DFT results

r2SCAN+U+rVV10 run on europium manganese iodide EuMnI4 [P2/m, #10] finished: hole mass along the b-axis = 5.1 mₑ
r²SCAN run on intermetallic Nb14WIn [P4/mmm, #123] finished: absorptive part ε_2 of the interband dielectric function averaged from 800 to 2500 nm = 59